Computed values

When SrLuF5 in C2/c is calculated with HSE06, the theoretical energy band gap is 9.3 eV.